Calculated properties

Q: What does r²SCAN+SOC give for As substituting for Si in Y2Pd5Si2 (P4/mmm) (1 in 8) (remark: doubtful: it includes the strain energy of another functional's geometry)?
A: The substitution energy is 0.12 eV.

Task: estimate the optB88-vdW result for Fe-site Ru (Ru_{Fe}) (site 2 of 2) in 6H-BaFeO3 (1 of 6 replaced) (remark: doubtful: it includes the strain energy of another functional's geometry).
Answer: substitution energy 0.92 eV

Task: estimate the DFT (LDA) result for Au-site Y (Y_{Au}) in A15 V3Au (Pm-3n, cubic) (1 of 8 replaced) (remark: doubtful: it includes the strain energy of another functional's geometry).
Answer: substitution energy 2.75 eV

Task: estimate the SevenNet-l3i5 (machine-learned potential) result for Ni-site Fe (Fe_{Ni}) (site 2 of 2) in Co1 Ni3 Sc4 (P4/mmm, tetragonal) (1 of 12 replaced).
Answer: substitution energy 0.67 eV

Task: estimate the DFT-r2SCAN result for Hf substituting for Nb in palmierite-type Ba3Nb2O8 (R-3m) (1 in 4) (remark: doubtful).
Answer: substitution energy 2.16 eV

Q: What does PET-OMAD-S (machine-learned potential) give for Cl-site N (N_{Cl}) (site 2 of 4) in C1 Cl8 Sc5 (C2/m, monoclinic) (1 of 16 replaced)?
A: The substitution energy is 1.34 eV.

Task: estimate the MS1 result for Se-site Te (Te_{Se}) (site 1 of 4) in 6R-tantalum(IV) selenide (1 of 16 replaced) (remark: doubtful: it includes the strain energy of another functional's geometry).
Answer: substitution energy 0.63 eV

Q: What does DFT-r2SCAN give for Ta-site Pd (Pd_{Ta}) in γ′-TaCo3 (1 of 8 replaced)?
A: The substitution energy is 1.12 eV.

Q: What does r²SCAN+rVV10 give for Si-site Al (Al_{Si}) (site 3 of 3) in Ga1 Ir3 Si4 Y2 (C222, orthorhombic) (1 of 12 replaced) (remark: doubtful: it includes the strain energy of another functional's geometry)?
A: The substitution energy is 0.31 eV.

Q: What does DFT-r2SCAN give for Se-site Sb (Sb_{Se}) (site 4 of 8) in ordered Cd0.5Hg0.125Zn0.375Se (P3m1, trigonal) (1 of 24 replaced)?
A: The substitution energy is 2.61 eV.

Q: What does DFT-PBEsol give for Pd-site Li (Li_{Pd}) in In1 Pd2 Y2 (P4/mbm, tetragonal) (1 of 12 replaced)?
A: The substitution energy is 1.61 eV.

Task: estimate the DFT-r2SCAN result for Sn-site Te (Te_{Sn}) in cassiterite (tin(IV) oxide) (1 of 8 replaced) (remark: doubtful).
Answer: substitution energy 3.56 eV

Q: What does DFT-PBEsol give for Br-site Se (Se_{Br}) in Br1 Cs2 I5 Ta1 (I4mm, tetragonal) (1 of 4 replaced)?
A: The substitution energy is 0.41 eV.

Task: estimate the r²SCAN+D3(BJ) result for F-site O (O_{F}) in potassium tetrafluoropalladate(II) (P4/mmm, tetragonal) (1 of 16 replaced).
Answer: substitution energy 2.83 eV

Task: estimate the r²SCAN+rVV10 result for Cu-site Co (Co_{Cu}) (2-fold site) in copper antimony disulphide (P-1, triclinic) (1 of 8 replaced).
Answer: substitution energy 0.41 eV

Q: What does vdW-DF-cx give for Mn-site Zn (Zn_{Mn}) (4-fold site) in Mn5 Ni1 S8 (I-4m2, tetragonal) (1 of 10 replaced) (remark: doubtful: it includes the strain energy of another functional's geometry)?
A: The substitution energy is -0.34 eV.

Q: What does DFT-r2SCAN give for Ti-site Rh (Rh_{Ti}) in L12 TiIr3 (Pm-3m, cubic) (1 of 8 replaced)?
A: The substitution energy is 3.43 eV.

Task: estimate the SevenNet-l3i5 (machine-learned potential) result for Ru-site Fe (Fe_{Ru}) in Ge1 P1 Ru2 Sr1 (I4mm, tetragonal) (1 of 10 replaced).
Answer: substitution energy 0.53 eV

Task: estimate the DFT-r2SCAN result for Bi substituting for Mg in MgGa2Te4 (I-4) (1 in 5) (remark: doubtful: a missing or small moment may come from starting with too little spin, or none).
Answer: substitution energy 3.15 eV

Task: estimate the PET-OMAD-S (machine-learned potential) result for Pb-site Ga (Ga_{Pb}) (site 2 of 2) in Ir1 Li1 O6 Pb2 (R3, rhombohedral) (1 of 8 replaced).
Answer: substitution energy -1.03 eV

Q: What does AM05 give for Ti-site Ga (Ga_{Ti}) in Ag1 S4 Sc1 Ti1 (Imma, orthorhombic) (1 of 4 replaced)?
A: The substitution energy is 3.10 eV.

Task: estimate the WC result for Nb-site vanadium (site 1 of 3) in Al2 C2 Mo1 Nb3 (P3m1, trigonal) (1 of 12 replaced) (remark: doubtful: it includes the strain energy of another functional's geometry).
Answer: substitution energy 0.21 eV

Q: What does DFT-HSE06 give for Sn-site Ga (Ga_{Sn}) in O6 Sn1 Sr4 (R-3c, rhombohedral) (1 of 4 replaced)?
A: The substitution energy is 2.13 eV.

Task: estimate the PBEsol+D3(BJ) result for Tl-site Pb (Pb_{Tl}) (site 1 of 2) in I6 La1 Rb1 Tl2 (R3, rhombohedral) (1 of 6 replaced) (remark: doubtful: it includes the strain energy of another functional's geometry).
Answer: substitution energy 1.53 eV